r²SCAN-D4/SMD//B3LYP-D4 predicts that OH⁻-induced rupture of the Si–F bond of Si(OH)3-F in aqueous media (1 further explicit water, etchant at 1 mol/L, associative path) (remark: this method missed its lab check; with so few waters the barrier may be far off) has a Gibbs energy barrier at 25 °C (largest rise from the reactants or any minimum reached first) of 43.8 kJ/mol and a log10 of the Eyring rate per bond in s⁻¹ (25 °C, 1 mol/L of etchant) of 5.1.

DFT-r2SCAN predicts that substitutional Cu on the Si site at the Si-core 90° Shockley partial in the basal plane of SiC (P63mc, No. 186) (4H polytype, Burgers vector 1/3⟨1-100⟩, line along ⟨11-20⟩, glide plane (0001), core structure: glide set, with the single-period reconstruction, one defect per 12.3 Å of line) (remark: not checked against measurements) has a transition level above the bulk valence band (+1/0, at the core) of 0.86 eV, a transition level above the bulk valence band (0/-1, at the core) of 1.10 eV, a transition level above the bulk valence band (+1/0, in the bulk) of 0.02 eV, a transition level above the bulk valence band (0/-1, in the bulk) of 0.97 eV, a transition level above the bulk valence band (-1/-2, in the bulk) of 1.63 eV and a transition level above the bulk valence band (-2/-3, in the bulk) of 2.35 eV.

transition-state theory on r²SCAN+rVV10 gives the etch step (*O)SiF3 + CF3(g) → *O• + SiF3(CF3)(g) (CF3• breaking the last Si-O back bond, from the Si side; once the site has reacted with 1 HF) on amorphous SiO2 with 4.1 F per nm² (at a site where one Si atom starts bonded to F at 1.56, F at 1.56, F at 1.57, O at 1.60 Å, 1.45 nm² cell) (remark: this method missed its lab check on barriers; one patch of a glass that a learned potential made; one site of one small amorphous model; semilocal DFT tends to lower or remove radicals' barriers; the products lie above the transition state; the surface is metastable, as it has a lower form) a log10 of the rate of crossing the barrier in s⁻¹ (from the gas at 1 Torr, per free site, 25 °C) of -41.0, a log10 of the rate of crossing the barrier in s⁻¹ (from the gas at 1 Torr, per free site, 250 °C) of -22.8, a log10 of the rate of crossing the barrier in s⁻¹ (from the gas at 1 Torr, per free site, 600 °C) of -12.9, a log10 of the rate constant of crossing the barrier in s⁻¹ (from the adsorbed state, 25 °C) of -36.3, a log10 of the rate constant of crossing the barrier in s⁻¹ (from the adsorbed state, 250 °C) of -15.8 and a log10 of the rate constant of crossing the barrier in s⁻¹ (from the adsorbed state, 600 °C) of -4.8.

DFT-r2SCAN gives an O atom (neighbours Ga at 1.93 Å (which has 4 O), Ga at 1.93 Å (4 O), Zn at 1.99 Å (4 O), Zn at 2.20 Å (4 O); 2.36 Å from the defect) at an O vacancy (charge +2; the missing O was bonded to 1 In, 2 Ga and 1 Zn; nearest metals In at 2.2 Å, Ga at 2.3 Å, Ga at 2.3 Å, Zn at 2.4 Å and Ga at 3.2 Å) in amorphous multicomponent oxide with In, Ga and Zn cations in a mole ratio of 1:2:1 (remark: such values missed their lab check; a learned potential made the glass; includes a lasting rearrangement of the glass; the sign means little, as η is near 1) a quadrupole coupling C_Q of ¹⁷O of 2.11 MHz and a field-gradient asymmetry η of 0.91.